DFT results

Task: estimate the RPA@PBEsol//r2SCAN+rVV10 result for SiH4/α-cristobalite SiO2(101) with 4.9 Cl nm⁻² (molecular adsorbate, areal density 0.61 nm⁻²) (remark: not checked against measurements).
Answer: adsorption energy (negative if bound) -0.15 eV